First-principles data

Task: estimate the HISS result for hexagonal RuAg₃ [P6̄m2, No. 187].
Answer: D(E) averaged from about 0.2 eV below to about 0.2 eV above EF 0.295 states/eV per atom and spin polarisation near the Fermi level -9.52 %

Q: What does DFT-PBEsol give for L12 TiCo3 [Pm-3m] (-1.2% biaxial strain in the (110) plane) (remark: doubtful: the cells may be in different spin or electronic states, so their differences needn't come from the stated change)?
A: The D(E) averaged from about 0.2 eV below to about 0.2 eV above EF is 1.318 states/eV per atom, the Fermi-surface average of vF is 2.443 10⁵ m/s, the spin polarisation near the Fermi level is -17.26 %, the energy difference ΔE with respect to the unstrained lattice is -2.929 meV atom⁻¹ and the ⟨σ∥⟩ (tension positive) is -3.052 GPa.

Task: estimate the DFT-PBEsol result for Sn3Si6C [Imm2] (at 1 GPa).
Answer: D(E) averaged from about 0.2 eV below to about 0.2 eV above EF 0.135 states/eV per atom

Q: What does DFT (r2SCAN) give for tetragonal MoMgZn₂ [P4/mmm, No. 123] (on the lattice of MoAgZn2)?
A: The D(E) averaged from about 0.2 eV below to about 0.2 eV above EF is 0.455 states/eV per atom, the Fermi-surface average of vF is 5.798 10⁵ m/s, the orientationally averaged unscreened plasma frequency is 5.917 eV, the intraband plasma energy for polarisation parallel to the basal plane is 6.433 eV, the unscreened plasma frequency along c is 4.717 eV and the direction-averaged ρλ is 9.846 10⁻¹⁶ Ω m².

Task: estimate the hybrid DFT (HSE06) result for cubic RuNi₃Al₄ [Im3̄m, No. 229].
Answer: D(E) averaged from about 0.2 eV below to about 0.2 eV above EF 0.323 states/eV per atom

Task: estimate the TM result for tetragonal Ti₃Pt₂Si [P4/mmm, No. 123] (on the lattice of Ti3Pt2Ga).
Answer: D(E) averaged from about 0.2 eV below to about 0.2 eV above EF 0.898 states/eV per atom

Task: estimate the DFT-PBEsol result for monoclinic CaCu₂Sn₂ [C2/m, No. 12] (-1% uniaxial strain along [001]).
Answer: D(E) averaged from about 0.2 eV below to about 0.2 eV above EF 0.372 states/eV per atom, energy difference ΔE with respect to the unstrained lattice 0.710 meV atom⁻¹ and uniaxial stress (+ tensile, − compressive) -0.992 GPa

Q: What does WC give for A15-type V₃Ge?
A: The D(E) averaged from about 0.2 eV below to about 0.2 eV above EF is 1.573 states/eV per atom.

Q: What does HSE06+D3(BJ) give for HfTe2 [P63mc] (at 4.5 GPa)?
A: The D(E) averaged from about 0.2 eV below to about 0.2 eV above EF is 0.263 states/eV per atom.

Task: estimate the r²SCAN+SOC result for HfZrTi2N2 [Pm].
Answer: D(E) averaged from about 0.2 eV below to about 0.2 eV above EF 0.440 states/eV per atom

Q: What does DFT (LDA) give for tetragonal NiCo₂Pt [P4/mmm, No. 123]?
A: The D(E) averaged from about 0.2 eV below to about 0.2 eV above EF is 1.154 states/eV per atom, the Fermi-surface average of vF is 3.287 10⁵ m/s, the spin polarisation near the Fermi level is -58.93 % and the largest local spin magnetic moment μ_spin is 1.759 Bohr magnetons.

Q: What does SOGGA give for trigonal V₂ZrS₅Te [P3m1, No. 156] (on the lattice of V2MoS5Te)?
A: The D(E) averaged from about 0.2 eV below to about 0.2 eV above EF is 0.541 states/eV per atom, the spin polarisation near the Fermi level is -29.09 % and the largest local spin magnetic moment μ_spin is 0.681 Bohr magnetons.

Q: What does hybrid DFT (HSE06) give for hexagonal Hf₄AgZnN₂ [P6̄m2, No. 187] (remark: doubtful: the k-mesh, or the interpolation on it, may be too coarse)?
A: The D(E) averaged from about 0.2 eV below to about 0.2 eV above EF is 0.298 states/eV per atom.

Task: estimate the MS2 result for RuCu7 [Fm-3m].
Answer: D(E) averaged from about 0.2 eV below to about 0.2 eV above EF 0.661 states/eV per atom

Q: What does AM05 give for TiAuAl [Immm]?
A: The D(E) averaged from about 0.2 eV below to about 0.2 eV above EF is 0.841 states/eV per atom.

Q: What does hybrid DFT (HSE06) give for tetragonal TiAuGa₂ [P4/mmm, No. 123] (on the lattice of TiAuAl2)?
A: The D(E) averaged from about 0.2 eV below to about 0.2 eV above EF is 0.368 states/eV per atom and the Fermi-surface average of vF is 6.305 10⁵ m/s.

Task: estimate the optB86b-vdW result for ZrTaNb2Ge2 [P4mm].
Answer: D(E) averaged from about 0.2 eV below to about 0.2 eV above EF 0.425 states/eV per atom

Task: estimate the rev-vdW-DF2 result for tetragonal Rb₂PdF₅ [P4/mmm, No. 123] (-1.2% biaxial strain in the (100) plane) (remark: doubtful: the average over energy may be far from the value at the Fermi level itself, and can even change the other way).
Answer: D(E) averaged from about 0.2 eV below to about 0.2 eV above EF 0.069 states/eV per atom

Task: estimate the optPBE-vdW result for orthorhombic MoCuAl [Fmmm, No. 69] (on the lattice of RuCuAl).
Answer: D(E) averaged from about 0.2 eV below to about 0.2 eV above EF 0.538 states/eV per atom

Task: estimate the MS-B86bl result for rock salt TiC [Fm3̄m, No. 225] (+1.5% uniaxial strain along [110]).
Answer: D(E) averaged from about 0.2 eV below to about 0.2 eV above EF 0.136 states/eV per atom, energy difference ΔE with respect to the unstrained lattice 2.817 meV atom⁻¹ and uniaxial stress (+ tensile, − compressive) 6.365 GPa

Task: estimate the r²SCAN+D3(BJ) result for rhombohedral SnTe₂ [R3̄m, No. 166] (on the lattice of TiTe2).
Answer: D(E) averaged from about 0.2 eV below to about 0.2 eV above EF 0.581 states/eV per atom and Fermi-surface average of vF 6.649 10⁵ m/s

Task: estimate the DFT (r2SCAN) result for Ag3O [P-31m].
Answer: D(E) averaged from about 0.2 eV below to about 0.2 eV above EF 0.136 states/eV per atom

Q: What does rVV10 give for HfPbSe3Te [P3m1] (+2.4% biaxial strain in the (0001) plane, other dimensions held)?
A: The D(E) averaged from about 0.2 eV below to about 0.2 eV above EF is 0.317 states/eV per atom, the energy difference ΔE with respect to the unstrained lattice is 9.961 meV atom⁻¹ and the ⟨σ∥⟩ (tension positive) is 2.218 GPa.

Task: estimate the DFT-PBEsol result for ScTe [P63/mmc] (+0.8% biaxial strain in the (0001) plane).
Answer: D(E) averaged from about 0.2 eV below to about 0.2 eV above EF 0.549 states/eV per atom, energy difference ΔE with respect to the unstrained lattice 0.788 meV atom⁻¹ and ⟨σ∥⟩ (tension positive) 0.634 GPa

Q: What does r²SCAN+SOC give for tetragonal HfV₂ [I4/mmm, No. 139]?
A: The D(E) averaged from about 0.2 eV below to about 0.2 eV above EF is 1.103 states/eV per atom and the Fermi-surface average of vF is 2.858 10⁵ m/s.

Task: estimate the hybrid DFT (HSE06) result for tetragonal MgZrRuAg [P4mm, No. 99].
Answer: D(E) averaged from about 0.2 eV below to about 0.2 eV above EF 0.398 states/eV per atom and Fermi-surface average of vF 5.259 10⁵ m/s

Q: What does DFT-PBEsol give for infinite-layer LaNiO₂?
A: The D(E) averaged from about 0.2 eV below to about 0.2 eV above EF is 0.315 states/eV per atom, the Fermi-surface average of vF is 4.856 10⁵ m/s, the largest local spin magnetic moment μ_spin is 0.077 Bohr magnetons and the spin polarisation near the Fermi level is -6.69 %.

Task: estimate the DFT (r2SCAN) result for La2YO3 [P-3m1] (+2.4% biaxial strain in the (0001) plane, other dimensions held).
Answer: D(E) averaged from about 0.2 eV below to about 0.2 eV above EF 0.467 states/eV per atom, energy difference ΔE with respect to the unstrained lattice 16.16 meV atom⁻¹ and ⟨σ∥⟩ (tension positive) 6.425 GPa

Task: estimate the HSEsol result for orthorhombic NbRu₃Al₂ [Cmmm, No. 65].
Answer: D(E) averaged from about 0.2 eV below to about 0.2 eV above EF 0.205 states/eV per atom

Task: estimate the v2-sregTM result for hexagonal PtAg₅ [P6̄2m, No. 189].
Answer: D(E) averaged from about 0.2 eV below to about 0.2 eV above EF 0.293 states/eV per atom

Q: What does DFT-PBEsol give for Fe4Ga3 [I4/mmm]?
A: The D(E) averaged from about 0.2 eV below to about 0.2 eV above EF is 0.516 states/eV per atom, the spin polarisation near the Fermi level is -8.09 %, the Hill shear modulus is 60.37 GPa, the Young's modulus (Voigt–Reuss–Hill average) is 160.0 GPa, the c11 is 190.5 GPa and the c12 is 139.9 GPa.

Task: estimate the DFT-PBEsol result for Co3PdMn4 [Im-3m].
Answer: D(E) averaged from about 0.2 eV below to about 0.2 eV above EF 0.775 states/eV per atom, spin polarisation near the Fermi level 70.02 %, Hill shear modulus 96.04 GPa, Young's modulus (Voigt–Reuss–Hill average) 247.8 GPa, c11 287.3 GPa and c12 151.4 GPa